According to DFT-r2SCAN, a Ti atom occupying a Ga lattice site in zinc-blende GaP has a Bader charge of the Ti atom in charge state +1 of 1.64 e, a Bader charge of the Ti atom in charge state 0 of 1.52 e and a Bader charge of the Ti atom in charge state -1 of 1.35 e.

According to DFT-HSE06, B on Ge's site next to Sn on Ge's site in diamond-cubic Ge (space group Fd-3m) (at the measured lattice, charge -1, C3v symmetry) has an average B–Ge bond length (3 bonds of the defect B, 64-site supercell, single k-point) of 2.123 Å.

At the B2GP-PLYP-D3(BJ)//ωB97X-D3(BJ) level, gaseous ZrBr2 (name: zirconium dibromide) (remark: not checked against measurements) shows an IE_ad of 7.12 eV and an EA_v of 1.39 eV.

At the rev-vdW-DF2//r2SCAN+rVV10 level, the reaction O-Hf(NEt2)3* + H2O + H2O → O-Hf(NEt2)2(OH)* + HNEt2 + H2O (co-reactant's ligand exchange; following O-H* + Hf(NEt2)4 → O-Hf(NEt2)3* + HNEt2; the grafted Hf is bonded to one O and one OH of the surface) on α-cristobalite SiO₂(101) with 4.9 single Si-OH groups per nm² (1.63 nm² supercell) (remark: not checked against measurements) shows an E_coads of both molecules before reaction, negative = bound of -1.10 eV and a reaction energy at the most stable site found, from separated reactants to separated products of -0.57 eV.

According to rev-vdW-DF2//r2SCAN+rVV10, the etch step *NbBr2 + *Br → NbBr3(g) (the Nb is an adatom, and takes Br from the terrace) on Nb(110) with 3.3×10¹⁴ cm⁻² Br adsorbed on the terrace (1.23 nm² supercell) (remark: not checked against measurements) has an activation energy barrier of 0.40 eV and a reverse barrier from the adsorbed products of 0.24 eV.

At the transition-state theory on rev-vdW-DF2//r2SCAN+rVV10 level, the reaction SiH4(g) → SiH3* + H* (dissociative adsorption) at two neighbouring rebonded atoms at a step's foot (bare Ge and bare Ge) on otherwise H-covered Si(001)-2×1 with rebonded SB steps (4.73 nm² cell) (remark: r2SCAN+rVV10 missed its lab check on barriers) shows a base-10 logarithm of the rate constant (s⁻¹) at 1000 °C, with the adsorbed state as the initial state of 11.4.

According to LDA on r2SCAN+rVV10 geometries, a T-phase (P42/nmc) Hf₀.₅Zr₀.₅O₂ (112) film with 8 layers of metal ions and vacuum on both sides (indexed on a 3.6 × 3.6 × 5.2 Å cell, Hf and Zr in alternate planes, with 1 × (3 O replaced by 2 N) on each face per 37 Å² cell) (remark: not checked against measurements; it may have no barrier to the lower form; rough, as the bare film leaves this phase; only metastable) has a ΔE_rxn for the bare film reacting with NH₃ to release H₂O, per 3 O exchanged for 2 N (negative = exothermic) of 4.792 eV.

At the HSE06 on r2SCAN geometries level, an O atom (bonded to 1 Ga and 2 Zn; 2.96 Å from the defect) at an O vacancy (charge 0; the missing O was bonded to 4 Zn; nearest metals Zn at 1.4 Å, Zn at 1.9 Å, Zn at 1.9 Å, Ga at 3.3 Å and Zn at 3.5 Å) in Ga-Zn-O in the amorphous phase (Ga:Zn at. ratio 1:5) (remark: such values missed their lab check; a learned potential made the glass) shows a ¹⁷O C_Q of 3.25 MHz.

At the RPBE level, regular Ga-O bond near the a-HfO₂/a-InGa₃Zn₂O₈ interface (2.2 Å into the amorphous InGa3Zn2O8 from interface 1, total charge 0, reaction: Ga-O + NH3 → Ga-NH2 + H-O) (remark: one path at one site in one model; more than one step, with one saddle converged; no saddle lies above both ends; not checked against measurements) shows a TS energy referenced to the separated reactants, neutral site and gas-phase NH₃ of 2.53 eV.

At the PBEsol on r2SCAN geometries level, slip by 1/6[11-2] on (111) in cubic BAs (space group F-43m) (glide set, p-type, free carriers 10×10²⁰ /cm³) (remark: not checked against measurements) shows an unstable stacking fault energy γ_usf with relaxation only normal to the slip plane of 2078 mJ/m² and a γ-surface energy at the full slip vector, atoms relaxed only perpendicular to the slip plane of 27.9 mJ/m².

At the DFT-r2SCAN level, the Lomer edge dislocation in cubic C (space group Fd-3m) (Burgers vector 1/2⟨110⟩, line along ⟨110⟩, glide plane (001), core structure: 5/7 ring, dipole array with cores 12 Å apart) (remark: not checked against measurements; the crystal between the cell's cores is strongly sheared) shows a dislocation line energy (core + elastic) of 3.353 eV/Å, a prelogarithmic factor Kb²/4π of 1.904 eV/Å and a volume change per unit length of dislocation of 2.5 Å³/Å.

At the DFT-r2SCAN level, a Cu interstitial in m-HfO₂ (q = +3) shows an average net Bader charge of 4 oxygen atoms at a distance of 1.8 Å from the defect centre of -1.17 e, an average net Bader charge of 2 hafnium atoms at a distance of 2.6 Å from the defect centre of 2.61 e, an average net Bader charge of 2 oxygen atoms at a distance of 2.6 Å from the defect centre of -1.36 e, an average net Bader charge of 2 hafnium atoms at a distance of 3.0 Å from the defect centre of 2.67 e, an average net Bader charge of 2 oxygen atoms at a distance of 3.1 Å from the defect centre of -1.36 e and an average net Bader charge of 2 hafnium atoms at a distance of 3.3 Å from the defect centre of 2.66 e.

At the ωB97M-V//ωB97X-D3(BJ) level, the dissociation of gaseous CHF=CF into CHFC and F (parent molecule: 1,2-difluorovinyl radical) (remark: not checked against measurements) shows a bond dissociation energy D_0 of 4.27 eV.

According to rev-vdW-DF2, the elementary step cyclo[C(CH₂CH₃)CH₂CH₂CH₂CH₂CH]* → cyclo[C(CH₂CH₃)CH₂CH₂CH₂CHCH]* + H* on the Mo(111) surface (remark: not checked against measurements) has a reaction energy for separately adsorbed reactants and products of -0.45 eV.

According to HISS, an O vacancy with added F near the interface of amorphous HfO2 on amorphous In3GaZn2O8 (2.0 Å into the amorphous HfO2 from interface 1) (remark: one site in one model; shallow levels aren't counted) has a stable charge state across the a-In₃GaZn₂O₈ band gap of 1 e.

According to r2SCAN+rVV10, one H2O molecule in amorphous La2O3 (remark: not checked against measurements; a learned potential made the glass; for the intact gas, which may also react with the glass; in some cells a structure isn't fully relaxed, or the energy may include a settling of the glass) has a solution energy at the most stable site (relative to the free gas, negative if bound, median of 4 cells) of -1.14 eV and an incorporation energy with zero-point correction at the most stable site (from the free gas, negative if exothermic, median over 4 cells) of -1.06 eV.

According to RPBE//rev-vdW-DF2, the elementary step MoO₂(NH₃)Br₂* → MoO₂(HBr)(NH₂)Br* on β-Mo₂N(001) with Mo/N termination (remark: this method puts whole depositions too far uphill) has a reaction energy for separately adsorbed reactants and products of 1.31 eV.

According to rev-vdW-DF2, the reaction CH₃CH* + O* → CH₂CH* + OH* on the Rh(211) surface (remark: this method missed its lab check) has an activation energy relative to the separately adsorbed reactants of 0.98 eV.

According to r2SCAN-D4//PBE0-D3(BJ), the gas-phase reaction NbHF4 → NbF4 + H (remark: not checked against measurements) has a BDE at 298 K of 239.2 kJ/mol.

At the r2SCAN ΔSCF on r2SCAN+rVV10 geometries level, a surface Ni atom (bonded to 6 Al and 4 Ni, and to In of the adsorbate; 0.2 Å below the adsorbate-free surface's top heavy atom; one of 2 alike) beside reacted InMe3 (split into C2H6In (on Al and Ni) and CH3 (on Al and Ni)) on pristine NiAl(110) (1.08 nm⁻² coverage) (remark: its lab check passed, but had no case like this; other products may be lower) shows a Ni 2p3/2 binding energy (referenced to the Fermi level, calibrated to one measured line) of 852.79 eV, a Ni 2p3/2 chemical shift referenced to the substrate's own Ni 2p3/2 line of -0.08 eV, an initial-state term of ΔEB(Ni 2p3/2) relative to the substrate line of -0.12 eV and a relaxation contribution to the Ni 2p3/2 chemical shift with respect to the substrate peak of 0.04 eV.

According to DFT-PBEsol, a Si vacancy complexed with a Bi atom occupying a Si lattice site in 4H-SiC (minimum-energy geometry along the jump path) (remark: a rival form or path lies close; the supercell may bias an open shell's anisotropy; not checked against measurements) has a lowest principal value of the force dipole tensor at defect charge q = -2, Fermi level at the top of the valence band (positive when it dilates the crystal) of -6.8 eV, a middle eigenvalue of the elastic dipole tensor, charge state -2, EF at the valence band maximum (positive for lattice expansion) of 10.0 eV and a highest principal component of the elastic dipole tensor, P_max (charge state -2, Fermi level at the valence band maximum, positive for expansion of the host) of 16.2 eV.

At the ωB97M-V/SMD//B3LYP-D4 with no outer waters level, [Si(C₆H₆O₇)(OH)₃]− in water (trigonal bipyramidal, singlet, ligand bound by 1 alcohol O and 1 carboxyl O, protonated at carboxyl O ×2; ligand, in any protonation state: citrate) shows a Wiberg bond order from Si to the ligand's alcohol O of 0.60, a Wiberg bond index (WBI) for Si–O(carboxyl) of 0.41, a Si–OH Wiberg bond index (min) of 0.62 and a WBI_max(Si–OH) of 0.70.

According to r2SCAN+rVV10//rev-vdW-DF2, the reaction Ta(N(CH3)2)(NH3)* → Ta(HN(CH3)2)(NH2)* on N-terminated ε-TaN(10-11) (remark: the same calculation in rev-vdW-DF2 missed its lab check) has an Ea from the adsorbed reactant of 0.90 eV.

According to ωB97M-V/SMD//B3LYP-D4, the cleavage of the Si–N bond of the silicon nitride cluster model Si(NH₂)₃-NHSi(NH₂)₃ by HF in aqueous solution (explicit solvation by 3 further H2O, 1 mol dm⁻³ etchant, by an associative mechanism) (remark: this method missed its lab check) has a ΔE_elec of the reactant complex vs. separated reactants of -83.2 kJ/mol, a TS1 electronic energy relative to the free reactants (Si-F bond forms) of -62.7 kJ/mol, an electronic energy of adduct IM1 with respect to the separated reactants of -127.5 kJ/mol, an Eel(TS2, H transfer) − Eel(separated reactants) of -84.6 kJ/mol, an electronic energy of the second intermediate (adduct) relative to the isolated reactants of -80.6 kJ/mol and a ΔEel of the H-transfer transition state TS3 vs. separated reactants of -59.8 kJ/mol.